Task: estimate the r²SCAN ΔSCF on HSE06 geometries result for a Si atom (bonded to 2 Si at 2.35 to 2.37 Å and 1 Ge at 2.42 Å; 0.0 Å from the defect's centre; 0.6 Å into the Si0.75Ge0.25 from the interface) at a Si dangling bond (backed by two Si and one Ge) (charge -1; 0.6 Å into the Si0.75Ge0.25 from the interface) in a stack of nitrided SiO2 on Si0.75Ge0.25(110) strained to Si (remark: atoms' shifts narrowly missed their lab check; one small model of the interface; the frozen core made Si's shifts 12% too large in test molecules).
Answer: Si 2p chemical shift relative to the same atom in the absence of the defect -1.47 eV